Computed values

Formula  Space group  measured  Theory  Result
Mg4Ir7As6  No. 229  -  r2SCAN meta-GGA  density 11.75 g/cm³; decomposition energy ΔEd (compound minus competing phases) 6 meV atom⁻¹; cohesive energy (E_coh) 4.85 eV atom⁻¹; Fermi-level density of states 0.35 per eV per atom
K2LiAlAs2  No. 115  -  r²SCAN+rVV10  density 3.05 g/cm³; decomposition energy ΔEd (compound minus competing phases) 51 meV atom⁻¹; cohesive energy (E_coh) 2.97 eV atom⁻¹
KVTe2  No. 12  -  r²SCAN+rVV10  density 4.94 g/cm³; decomposition energy ΔEd (compound minus competing phases) -4 meV atom⁻¹; cohesive energy (E_coh) 3.54 eV atom⁻¹; Fermi-level density of states 0.24 per eV per atom
zinc iodide (ZnI2)  No. 1  ZnI2 (I41/acd): density 4.7 g/cm³, cohesive energy 132 kcal/mol  r²SCAN+rVV10  density 4.93 g/cm³; cohesive energy (E_coh) 2.16 eV atom⁻¹
SmOsGe  No. 139  -  r2SCAN meta-GGA  density 11.05 g/cm³; decomposition energy ΔEd (compound minus competing phases) 15 meV atom⁻¹; Fermi-level density of states 0.25 per eV per atom
Lu2InSi2  No. 127  -  r2SCAN meta-GGA  density 8.57 g/cm³; decomposition energy ΔEd (compound minus competing phases) 29 meV atom⁻¹; cohesive energy (E_coh) 4.73 eV atom⁻¹; Fermi-level density of states 0.31 per eV per atom
Sc5Ge4  No. 62  -  r2SCAN meta-GGA  density 4.80 g/cm³; decomposition energy ΔEd (compound minus competing phases) -6 meV atom⁻¹; cohesive energy (E_coh) 4.89 eV atom⁻¹; Fermi-level density of states 0.45 per eV per atom
Cu4Te2SeF  I-42m  -  r2SCAN meta-GGA  density 6.22 g/cm³; decomposition energy ΔEd (compound minus competing phases) 113 meV atom⁻¹; cohesive energy (E_coh) 3.28 eV atom⁻¹; Fermi-level density of states 0.47 per eV per atom
Cs3Bi5O9  No. 157  -  r²SCAN+rVV10  density 5.37 g/cm³; decomposition energy ΔEd (compound minus competing phases) 137 meV atom⁻¹; cohesive energy (E_coh) 3.73 eV atom⁻¹
stannite Cu2CoSiS4  -  density 3.9764 g/cm³ (tetragonal, calculated from X-ray cell)  r²SCAN+rVV10  density 4.09 g/cm³; decomposition energy ΔEd (compound minus competing phases) -7 meV atom⁻¹; cohesive energy (E_coh) 4.36 eV atom⁻¹
CsTi9In2Bi5  No. 38  -  r²SCAN+rVV10  density 7.26 g/cm³; decomposition energy ΔEd (compound minus competing phases) 88 meV atom⁻¹; cohesive energy (E_coh) 3.93 eV atom⁻¹; Fermi-level density of states 0.67 per eV per atom
CsHf2N3  R-3m  -  r2SCAN meta-GGA  density 9.52 g/cm³; decomposition energy ΔEd (compound minus competing phases) 62 meV atom⁻¹; cohesive energy (E_coh) 6.04 eV atom⁻¹
Au2Ta4N3  No. 194  -  DFT (PBEsol)  density 16.64 g/cm³; decomposition energy ΔEd (compound minus competing phases) 112 meV atom⁻¹; Fermi-level density of states 0.36 per eV per atom
zeta-V2O5  C2/m  V2O5 (Pmmn): density 3.357 g/cm³  r²SCAN+U  density 3.46 g/cm³; decomposition energy ΔEd (compound minus competing phases) 33 meV atom⁻¹
Pt2Ti13N12  No. 166  -  r2SCAN meta-GGA  density 7.13 g/cm³; decomposition energy ΔEd (compound minus competing phases) 30 meV atom⁻¹; cohesive energy (E_coh) 6.61 eV atom⁻¹; Fermi-level density of states 0.46 per eV per atom
MgZnSiO4  No. 74  -  r2SCAN meta-GGA  density 4.54 g/cm³; decomposition energy ΔEd (compound minus competing phases) 72 meV atom⁻¹; cohesive energy (E_coh) 5.34 eV atom⁻¹